Calculated properties

## clean rhenium (0001) surface, reaction H2O → OH* + H* (dissociative adsorption), periodic surface cell, 1.05 nm²
rev-vdW-DF2//r2SCAN+rVV10 results
remark: r2SCAN+rVV10 missed its lab check on barriers
activation barrier (from the adsorbed state): 0.73 eV
transition-state energy (relative to the separated reactants): 0.16 eV
reverse barrier: 1.59 eV

## hydrogen-terminated Si(001)-2×1 surface, reaction Ga(CH3)3(g) + H* → Ga(CH3)2* + CH4(g) (exchange with a surface group; the two bonds swap partners) at a surface Ge atom next to Ge, slab area 2.36 nm² per cell
HSE06-D3(BJ)//r2SCAN+rVV10 results
remark: not checked against measurements
activation barrier (from the adsorbed state): 0.90 eV
transition-state energy (relative to the separated reactants): 0.36 eV
reverse barrier (from the adsorbed products): 1.81 eV
overall barrier (largest rise from any state to a later one, desorption included): 0.90 eV

## hydroxylated monoclinic HfO₂(-111) surface bearing 2.3 terminal OH and 2.3 bridging OH per nm², reaction O-BCl2* + H2O → O-BCl(OH)* + HCl (co-reactant's ligand exchange; following O-H* + BCl3 → O-BCl2* + HCl; the grafted B is bonded to two O of the surface), slab area 1.31 nm² per cell
HSE06-D3(BJ)//r2SCAN+rVV10 results
remark: r2SCAN+rVV10 missed its lab check on barriers; the barrier may be largely the molecule's release from another site; the reference surface relaxed to a lower form
activation barrier (from the adsorbed state): 1.59 eV
transition-state energy (relative to the separated reactants): 0.38 eV

## α-cristobalite SiO2(101) with 4.9 single silanols per nm², etch step (*O)SiF2(CH3) + HCl(g) → *OH + SiClF2(CH3)(g) (HCl breaking the last Si-O back bond), 1.63 nm² cell
rev-vdW-DF2//r2SCAN+rVV10 results
remark: r2SCAN+rVV10 missed its lab check on barriers
activation barrier (from the adsorbed state): 1.16 eV
transition-state energy (relative to the separated reactants): 0.84 eV
reverse barrier (from the adsorbed products): 0.74 eV
overall barrier (largest rise from any state to a later one, desorption included): 1.16 eV

## fivefold site of GaF₃(01-12), ligand transfer F* + NbCl5 → Cl* + NbFCl4, which hands Cl to a top Ga atom (originally bonded to 5 F), 2.01 nm^2 surface supercell
RPBE//r2SCAN+rVV10 results
remark: r2SCAN+rVV10 missed its lab check on barriers; a lower path may exist; no saddle was found; the ligand ends on another atom
activation barrier (from the adsorbed state): -0.18 eV

## Si(100)-(2×1):F with one F per dimer atom, etch step (*Si)CF3 → *SiF + CF2(g) (CF2 leaving; once the site has reacted with 2 F2; C in place of the reacting Si atom), supercell cross-section 1.18 nm²
RPBE//r2SCAN+rVV10 results
remark: r2SCAN+rVV10 missed its lab check on barriers; a lower path may exist; other bonds change too; the saddle covers only part of the step
activation barrier (from an intermediate): 1.26 eV

## hydroxylated α-Al₂O₃(0001) surface with 15.3 nm⁻² of bridging OH, reaction O-H* + O-Zn(OH)* → (O)2Zn* + H2O (condensation; following O-H* + ZnMe2 → O-ZnMe* + CH4 and then O-ZnMe* + H2O → O-Zn(OH)* + CH4; the grafted Zn is bonded to one O and two OH of the surface), slab area 1.37 nm² per cell
r2SCAN+rVV10 results
remark: not checked against measurements
activation barrier: 1.08 eV
reverse barrier (from the adsorbed products): 0.13 eV

## β-Si₃N₄(0001) surface with 6.0 OH groups and 6.0 NH groups per nm², etch step (*N)2(*NH)Si(OH) + HF(g) + H2O(g) → (*N)(*NH)SiF(OH) + *NH + H2O(g) (HF breaking the Si-N back bond (to *N), with H2O as the proton's relay), supercell cross-section 1.50 nm²
HSE06-D3(BJ)//r2SCAN+rVV10 with a CCSD(T) cluster correction results
remark: r2SCAN+rVV10 missed its lab check on barriers; a higher saddle may lie on the way; the saddle covers only a later part of the step; the surface is metastable, as it has a lower form
activation barrier (from the adsorbed state): 1.44 eV
transition-state energy (relative to the separated reactants): 0.38 eV
overall barrier (largest rise from any state to a later one, desorption included): 1.44 eV

## clean (010)-oriented β-Ga₂O₃ surface, etch step *GaF + HF(g) → *GaF-F + H (on 1 O), where F is shared with Ga (HF splitting its H-F bond; once the site has reacted with 1 HF), supercell cross-section 1.37 nm²
HSE06-D3(BJ)//r2SCAN+rVV10 results
remark: not checked against measurements; a barrierless path may exist; a higher saddle may lie on the way; a lower path may exist; a surface atom is also pulled from its site; the molecule first splits at other atoms; the saddle covers only a later part of the step; the surface is metastable, as it has a lower form
activation barrier (from the start of the path): 0.62 eV
transition-state energy (relative to the separated reactants): -0.93 eV

## H-covered Ge(001)-2×1, reaction SiH2Cl2(g) + H* → SiH2Cl* + HCl(g) (exchange with a surface group; the molecule's Si atom gives one of its own H atoms to the leaving group, and takes the surface's) at a surface Sn atom next to Ge, periodic surface cell, 2.56 nm²
rev-vdW-DF2//r2SCAN+rVV10 results
remark: not checked against measurements
activation barrier (from the adsorbed state): 1.39 eV
transition-state energy (relative to the separated reactants): 1.15 eV
reverse barrier (from an intermediate): 1.32 eV
overall barrier (largest rise from any state to a later one, desorption included): 1.39 eV

## Ge(110) with H termination away from the reaction site, reaction Br* + H* → HBr(g) (recombinative desorption) at two top atoms that face each other across a trough (Ge-Br and Ge-H), periodic surface cell, 1.36 nm²
rev-vdW-DF2//r2SCAN+rVV10 results
remark: r2SCAN+rVV10 missed its lab check on barriers; no saddle was found
activation barrier: 2.33 eV
overall barrier (largest rise from any state to a later one, desorption included): 2.33 eV

## clean InAs(001)(2×4)-β2, reaction H2O(g) → OH* + H* (dissociative adsorption) at the two atoms of one dimer (bare As and bare As), upper dimer, 2.96 nm² supercell
RPBE//r2SCAN+rVV10 results
remark: r2SCAN+rVV10 missed its lab check on barriers; a higher saddle may lie on the way; the adsorbed state is at another site
activation barrier (from the adsorbed state): 2.35 eV

## ScF3(100) at its fivefold site, ligand transfer F* + CCl4 → Cl* + CFCl3, which hands Cl to a top Sc atom (originally bonded to 5 F), 1.62 nm² cell
RPBE//r2SCAN+rVV10 results
remark: r2SCAN+rVV10 missed its lab check on barriers; the saddle may be that of another motion
activation barrier (from the adsorbed state): 0.74 eV
transition-state energy (relative to the separated reactants): 0.93 eV
reverse barrier (from the adsorbed products): 0.16 eV
overall barrier (largest rise from any state to a later one, desorption included): 0.93 eV

## clean GaAs(110), reaction H2S(g) → SH* + H* (dissociative adsorption; SH goes to the Ga atom and H to the As atom) at two bonded surface atoms (bare Ga and bare As), 1.35 nm² cell
HSE06-D3(BJ)//r2SCAN+rVV10 results
remark: r2SCAN+rVV10 missed its lab check on barriers
activation barrier (from the adsorbed state): 1.05 eV
transition-state energy (relative to the separated reactants): 0.09 eV
reverse barrier: 1.14 eV

## hydroxylated rutile SnO₂(110) (4.7 terminal OH nm⁻², 4.7 bridging OH nm⁻²), reaction O-H* + O-Sn(OMe)3* → (O)2Sn(OMe)2* + MeOH (later ligand exchange; following O-H* + Sn(OMe)4 → O-Sn(OMe)3* + MeOH; the grafted Sn is bonded to one O and one OH of the surface), periodic surface cell, 1.29 nm²
RPBE//r2SCAN+rVV10 results
remark: r2SCAN+rVV10 missed its lab check on barriers; a lower path may exist; sensitive to the slab's thickness; the starting surface has a lower form
activation barrier: 0.56 eV
reverse barrier (from the adsorbed products): 0.28 eV
overall barrier (largest rise from any state to a later one, desorption included): 0.56 eV

## a-InGaZnO₄ surface with an areal OH density of 6.9 × 10¹⁴ cm⁻², reaction O-SiH(NMe2)2* + H2O → O-SiH(NMe2)(OH)* + HNMe2 (co-reactant's ligand exchange; following O-H* + SiH(NMe2)3 → O-SiH(NMe2)2* + HNMe2; the grafted Si is bonded to one O of the surface), slab area 1.16 nm² per cell
rev-vdW-DF2//r2SCAN+rVV10 results
remark: r2SCAN+rVV10 missed its lab check on barriers; a higher saddle may lie on the way; one patch of a glass that a learned potential made
activation barrier (from the adsorbed state): 0.71 eV
transition-state energy (relative to the separated reactants): -0.01 eV
reverse barrier (from the adsorbed products): 1.42 eV
overall barrier (largest rise from any state to a later one, desorption included): 1.01 eV